DFT results

## the reaction CH3OH* → CH3O* + H* on Ru(0001) precovered with 5.9 C2H5 per nm², 1.02 nm² cell
harmonic transition-state theory on RPBE//rev-vdW-DF2 results
log₁₀(k_−1/s⁻¹), reverse step, per site with θ = 1 for each reacting adsorbate, T = 300 °C: 5.2
log10 of the reactive sticking coefficient at 300 °C, neglecting site blocking by the layer: -16.9

## NiCl2* → NiCl* + Cl* step on Ni-terminated δ-Ni2Si(100), indexed with b < a < c, at an I precoverage of 5.7 nm⁻², slab cell with a surface area of 1.05 nm²
harmonic transition-state theory on RPBE//rev-vdW-DF2 results
remark: the barrier may be too low, as DFT didn't follow the whole path
log₁₀(k_−1/s⁻¹), reverse step, per site with θ = 1 for each reacting adsorbate, T = 300 °C: 4.6
log10 of the reactive sticking coefficient at 300 °C, neglecting site blocking by the layer: 0.0

## the reaction NH* → H* + N* on Ir(211) precovered with 9.1 NH per nm², 1.09 nm² cell
harmonic transition-state theory on rev-vdW-DF2 results
remark: this method missed its lab check on clean surfaces' barriers; the layer rearranges into a higher form than its reference, and a lower one may exist; the barrier may be too high, as the path starts above the reactants' lowest state
log₁₀(k_−1/s⁻¹), reverse step, per site with θ = 1 for each reacting adsorbate, T = 300 °C: 6.6

## SiF3I(ads) → SiF3(ads) + I(ads) on Si-terminated Mo5Si3(110)
harmonic transition-state theory on RPBE//rev-vdW-DF2 results
log₁₀(k_−1/s⁻¹), reverse step, per site with θ = 1 for each reacting adsorbate, T = 300 °C: -3.6
log10 of the reaction probability per gas-surface collision at 300 °C: -10.7

## reaction Al(EtCp)I2* → Al(EtCp)I* + I* on Al-terminated Ni2Al3(10-11)
harmonic transition-state theory on RPBE//rev-vdW-DF2 results
log₁₀(k_−1/s⁻¹), reverse step, per site with θ = 1 for each reacting adsorbate, T = 300 °C: 7.9
log10 of the reaction probability per gas-surface collision at 300 °C: 0.0

## splitting of molecularly adsorbed I2 into 2 I adatoms on Co/Si-terminated CoSi2(110)
harmonic transition-state theory on r2SCAN+rVV10//rev-vdW-DF2 results
remark: the same calculation in rev-vdW-DF2 missed its lab check on barriers; no saddle, as the path falls straight to the products; a reactant or product has no intact minimum
log₁₀(k_−1/s⁻¹), reverse step, per site with θ = 1 for each reacting adsorbate, T = 300 °C: -6.5

## HCOOH* → HCO* + OH* on Mo(321) precovered with 7.2 Cl atoms/nm², slab cell with a surface area of 1.11 nm²
harmonic transition-state theory on rev-vdW-DF2 results
remark: this method missed its lab check on clean surfaces' barriers
log₁₀(k_−1/s⁻¹), reverse step, per site with θ = 1 for each reacting adsorbate, T = 300 °C: -4.8

## step SiH3Cl* → SiH3* + Cl* on EtCp-precovered CoSi(100) (Co/Si termination, 1.9 EtCp nm⁻²), slab cell with a surface area of 1.56 nm²
harmonic transition-state theory on RPBE//rev-vdW-DF2 results
log₁₀(k_−1/s⁻¹), reverse step, per site with θ = 1 for each reacting adsorbate, T = 300 °C: 6.2
log10 of the reactive sticking coefficient at 300 °C, neglecting site blocking by the layer: -3.3